Computed values

Crystal, Space group, Case, Functional, "Theoretical direct gap E_g,dir [eV]", measured
ordered Ge₀.₁₂₅Si₀.₈₇₅, P3m1, -, GFN1-xTB (tight binding), 0.948, -
ScGaAl₂N₄, Cmmm, (100) plane strained biaxially by +2%, HSE06, 3.576, -
ordered Sr₀.₅Ca₀.₅Te₃, P-4, -, AM05, 0.783, -
AgScSiSe₄, I-4, -, RS-DDH, 2.788, -
AlBAs₂, P-4m2, -, LDA, 0.548, -
Mg₂HgZn₂Se₅, R3m, uniaxially strained by +3% along [11-20], MVS, 1.817, -
half-Heusler VRuSb, F-43m, -, PBEsol, 1.053, -
ScInTe₃, P2₁/m, -, HSE06, 1.265, -
wurtzite aluminum phosphide, P6₃mc, at a pressure of 3 GPa, r2SCAN0, 4.357, "AlP (F-43m) at ambient pressure: smallest direct gap 3.6 eV (298 K, at zone centre)"
MgYScHfO₆, R3, (0001) plane strained biaxially by -1.2%, r2SCAN+rVV10, 5.235, -
Sc₆GaN₇, Immm, -, WC, 0.414, -
H₂AlBr₅, P1, -, DD-r2SCANH, 7.273, -